compound; space group; system; theory; remark; result
non-crystalline In–Ga–Zn oxide with [In]:[Ga]:[Zn] = 10:1:1; -; "In atom (bonded to 5 O; 3.46 Å from the defect) at an O vacancy with one H 2.5 Å away (charge -1; as H on metal; the missing O was bonded to 2 In and 1 Ga; the metals nearest to the vacant site are In at 1.4 Å, Ga at 1.6 Å, In at 2.2 Å, In at 3.2 Å and In at 3.5 Å)"; r2SCAN; "not checked against measurements; a learned potential made the glass; metals trap two of the electrons, and in HSE06 such forms are almost never as stable as charge +1; without the cell's charged background, about 0.2 eV higher per unit of positive charge; with the core hole its sign may differ"; "initial-state In 1s core-level binding energy shift relative to the In average in the defect-free film 0.11 eV; initial-state chemical shift of the In 1s XPS binding energy from the same atom's defect-free value 0.05 eV"
SnO2; P42/mnm; rutile structure, shear on the (010) plane in the [001] direction, remaining stresses relaxed to zero; HSE06 on r²SCAN geometries; "the same calculation in r2SCAN missed its lab check; another distortion may set in much earlier"; ideal shear strength τ_max (estimated at the strain where the r2SCAN stress peaks) 23.3 GPa
HfSi2; Cmcm; C49, cell axes c < a < b, shear loading in the (010)[001] system with the other stress components held at zero; r2SCAN; -; lowest vibrational frequency of a small supercell strained 17.5% in shear (rigid translations removed, imaginary shown as negative) -0.41 THz
zinc-blende GaAs; F-43m; O on As's site next to Si on As's site, charge -1, spin 1/2, about C1 symmetry, nucleus: Ga with 4 As at 2.44 to 2.46 Å, 4.03 Å from the atom with the most spin; HSE06; "this charge is never the stable one; the isotropic part lacks core polarization"; "Fermi contact term for ⁶⁹Ga 142 MHz; ⁶⁹Ga anisotropic hyperfine parameter b (A∥ = a + 2b) 5.74 MHz"
bixbyite In2O3; Ia-3; Ga on In's site next to Zn on In's site, charge 0, spin 1/2, on the In site with 6 O at a mean 2.18 Å and the In site with 6 O at a mean 2.19 Å, about C1 symmetry, nucleus: In with 6 O at 2.13 to 2.27 Å, 4.83 Å from the atom with the most spin; r²SCAN on HSE06 geometries; a lower, rearranged state exists; local spin population from Voronoi analysis 0.001 electrons
reaction Rh(EtCp)(chd)* → Rh(cyclo[CH2CHCHCHCHCH])(EtCp)* + H* on Rh(111) precovered with 7.6 O per nm²; -; 1.57 nm² cell, chd: 1,3-cyclohexadiene; rev-vdW-DF2; "the layer has a lower arrangement that the search missed; counts from the reactant's rearranged layer; the top may be too high, as its layer is in a higher form than the reactant's; the search may have missed a lower arrangement of the layer"; "carbon-hydrogen distance in the activated complex (bond being broken) 1.60 Å; TS imaginary mode frequency with a frozen slab (absolute value) 470 1/cm; net Bader charge of the adsorbate at the transition state 0.74 e; E_ZPE(TS) − E_ZPE(IS) -0.13 eV"
sinoite (Si2N2O); -; V(O)–H(i) center, charge +1, atom: Si with 3 N at 1.69 Å and 1 H at 1.70 Å, 1.7 Å from the defect; r2SCAN; the H fills the vacancy; "QTAIM atomic charge of Si in the ground state 2.96 e; change in Si Bader charge relative to the perfect crystal -0.17 e"
amorphous InGaZnO4 cooled from the melt at 3 K/ps; -; "In atom (with a share of the trapped electrons; neighbours O at 2.09, 2.17 and 2.18 Å; nearest metal In at 2.84 Å; 2.15 Å from the defect) at an O vacancy holding one H (charge -1; as H on metal; the missing O was bonded to 2 In and 2 Zn; nearest metals In at 1.7 Å, Zn at 1.9 Å, In at 2.1 Å, Zn at 2.4 Å and Ga at 3.4 Å)"; LAK ΔSCF on r²SCAN geometries; "not checked against measurements; a learned potential made the glass; it may ionize in a larger cell; metals trap two of the electrons, and in HSE06 such forms are almost never as stable as charge +1; without the cell's charged background, about 0.2 eV higher per unit of positive charge"; In 3d core-level shift (CLS) from the mean In binding energy in the pristine film -0.47 eV
C-type Y2O3; -; V(Y)–H(i) center, charge -1, spin 1/2, on the Y site with 6 O at a mean 2.28 Å, about C1 symmetry, nucleus: O with 4 Y at 2.28 to 2.35 Å, 2.81 Å from the atom with the most spin; HSE06; this charge is never the stable one; "isotropic part of the ¹⁷O hyperfine tensor -13.6 MHz; A_dip(¹⁷O) (A∥ = A_iso + 2A_dip) -11.2 MHz; local spin population from Voronoi analysis 0.063 electrons; s-projected spin magnetization within the atom's PAW sphere 0.002 electrons; Np↑ − Np↓ in the atom's PAW sphere 0.059 electrons"
the gas-phase oxidative addition Ru(C6H6) + CH4 → RuH(C6H6)(CH3); -; -; PW6B95-D3(BJ)//ωB97X-D3(BJ) (ωB97X-V for some structures); "the same calculation in ωB97M-V missed its lab check on activation energies; spin-contaminated; a lower saddle may exist; a far lower saddle may exist"; singlet TS enthalpy at 298 K with respect to the isolated reactants (step 1 of 2) 9.6 kJ/mol
GaN(10-10), with one NH2 on each top Ga and one H on each top N; -; etch step *Ga + *NH + HF(g) + NH3(g) → *Ga-F + *NH-H + NH3(g) (HF splitting its H-F bond over Ga and NH, with NH3 as the proton's relay), 0.99 nm² cell; rev-vdW-DF2//r²SCAN+rVV10; "not checked against measurements; a barrierless path may exist; a higher saddle may lie on the way; other bonds change too; the saddle covers only a later part of the step; the saddle covers only part of the step"; reverse energy barrier ΔE‡ relative to an intermediate 0.63 eV
gas-phase dissociation Te(NEt2)(OH) → Te(NEt2) + OH; -; -; B2GP-PLYP-D3(BJ)//ωB97X-D3(BJ); not checked against measurements; BDE at 0 K 2.66 eV
dissociation of adsorbed CH3C(CH2)CH3 into adsorbed CH3C(CH)CH3 and H on Ni(111); -; -; rev-vdW-DF2; -; "carbon-hydrogen distance in the activated complex (bond being broken) 1.74 Å; TS imaginary mode frequency with a frozen slab (absolute value) 776 1/cm; net Bader charge of the adsorbate at the transition state -0.32 e; E_ZPE(TS) − E_ZPE(IS) -0.15 eV"
cleavage of W-O in WO2(OH)-OWO2OH by HOOC-COOH in water, WO2(OH)-OWO2OH being a cluster model of WO3; -; 3 added explicit waters, c(etchant) = 1 mol/L, via initial addition of the new group to the metal; ωB97M-V/SMD//B3LYP-D4; "this method missed its lab check; the metal has fewer neighbors than in many solids, so may react far more easily than its film; the metal may hold too few waters; ωB97M-V's barriers on metals are below measured ones; forms with a further bridge, which can be much lower, were left out"; "Gibbs free energy barrier at 25 °C (largest rise from the reactants or any preceding minimum) 37.0 kJ/mol; base-10 logarithm of the per-bond Eyring rate in s⁻¹ at 25 °C and an etchant concentration of 1 mol L⁻¹ 6.3"
Ru; P63/mmc; cleavage through a sheet of Ag on Ru sites in the (0001) plane, 3.95 Ag per nm² or 1 per 4 primitive cells of the plane, neutral cell, cut between atomic planes 2.13 Å apart; r2SCAN; this method missed its lab check; "segregation energy per Ag atom from the bulk to the relaxed fracture surface (negative for an embrittler) -1.77 eV; relative change in relaxed cleavage energy compared with the pristine crystal -19.5 %"
In2SeTe bilayer of GaSe-type layers in AbbA BaaB stacking, the lower layer Se-In-In-Te and the upper Te-In-In-Se from the bottom; -; sites labeled bottom to top, uppercase for anions and lowercase for cations; rev-vdW-DF2; not checked against measurements; "vacuum-aligned VBM (upper-side vacuum) -5.695 eV; vacuum-aligned CBM (top-side vacuum reference) -4.937 eV"
initially bare Ag(111), after adsorbing 6.9 N per nm²; -; reaction N(g) → N(surface), 0.86 nm² cell; RPBE//r²SCAN+rVV10; "r2SCAN+rVV10 missed its lab check; a rebuilt layer, which a real surface needn't reach"; mean ΔE_rxn from zero up to this coverage -2.09 eV
mono-Cl-terminated Si(111), one Cl per top-layer Si; -; "etch step Cl(g) → Cl (on the site's own Si), with the surface's Si-Si and Si-Si (the named bond) parted, and Si-Cl formed (the first reaction of Cl• near the Si-Si back bond of (*Si)2SiCl2; once the site has reacted with 1 Cl2), cell area 1.15 nm²"; rev-vdW-DF2//r²SCAN+rVV10; "r2SCAN+rVV10 missed its lab check on barriers; an adsorbed atom starts beneath the surface; another bond may react more easily; includes the strain of a crowded layer; semilocal DFT tends to lower or remove radicals' barriers; without the halogen atom's spin-orbit coupling"; saddle-point energy relative to the separated reactants -0.35 eV
hydroxylated HfO2(-111) of the monoclinic phase, with 2.3 terminal and 2.3 bridging OH groups per nm²; -; reaction OH* + tBuOH → OtBu* + H2O (surface group's replacement), simulation cell of area 1.31 nm²; transition-state theory on rev-vdW-DF2//r²SCAN+rVV10; "not checked against measurements; a lower path may exist; the barrier may be largely the molecule's release from another site; the products lie above the transition state"; "base-10 log of the elementary-step rate constant, in s⁻¹, from the adsorbed initial state at 100 °C 8.9; base-10 log of the elementary-step rate constant, in s⁻¹, from the adsorbed initial state at 200 °C 9.8; base-10 log of the elementary-step rate constant, in s⁻¹, from the adsorbed initial state at 300 °C 10.4; base-10 log of the elementary-step rate constant, in s⁻¹, from the adsorbed initial state at 400 °C 10.8"
gaseous NbEt3; -; name: triethylniobium; ωB97M-V//ωB97X-D3(BJ); not checked against measurements; AEA (anion rearranges) 0.45 eV
diffusion of the Al self-interstitial along the Σ3 (112)[1-10] symmetric tilt grain boundary in CsCl-type IrAl; -; -; RPBE; "not checked against measurements; a path might leave an antisite behind; may depend on the cell's width"; migration barrier in the easiest direction minus the bulk's, plus the segregation energy -2.17 eV
aqueous reaction of water with the SiO2 model cluster SiF3-OSiH3 that breaks the Si–O bond; -; 1 further explicit water, in pure water, associative path; r²SCAN-D4/SMD//B3LYP-D4; this method missed its lab check; "ΔGRC relative to isolated reactants (T = 25 °C) 15.7 kJ/mol; ΔG(INT1, adduct) at 25 °C relative to separated reactants 10.8 kJ/mol; TS2 free energy vs. free reactants (2 H transfers, 25 °C) 43.6 kJ/mol; free energy of intermediate 2 (an adduct) with respect to the isolated reactants at 25 °C 24.5 kJ/mol; free energy at 25 °C of the third activated complex (cleavage of the Si-O bond) with the separated reactants taken as zero 27.7 kJ/mol; Gibbs energy ΔG of the post-reactive complex relative to the reactants at infinite separation (25 °C) 16.9 kJ/mol"
amorphous In-Zn oxide (In:Zn = 2:1); -; "In atom (neighbours O at 2.08, 2.14, 2.20, 2.28 and 2.30 Å; H at 1.91 Å; nearest metal Zn at 2.99 Å; 1.91 Å from the defect) at interstitial H (charge -1; as H on metal; nearest metals In at 1.9 Å, In at 2.0 Å, Zn at 2.9 Å, In at 3.1 Å and In at 3.1 Å)"; r²SCAN ΔSCF; "not checked against measurements; a learned potential made the glass; usually not the lowest form at this charge; without the cell's charged background, about 0.2 eV higher per unit of positive charge"; In 3d core-level shift (CLS) from the mean In binding energy in the pristine film -0.14 eV
gaseous BFI; -; name: fluoroiodoboron; binary-encounter-Bethe (BEB) theory on G0W0 levels//ωB97X-D3(BJ); not checked against measurements; "total cross section for ionization by electron impact at 10 eV 0.0944 Å²; total cross section for ionization by electron impact at 12 eV 0.709 Å²; total cross section for ionization by electron impact at 15 eV 1.95 Å²; total cross section for ionization by electron impact at 20 eV 3.77 Å²; total cross section for ionization by electron impact at 30 eV 6.21 Å²; total cross section for ionization by electron impact at 50 eV 7.87 Å²"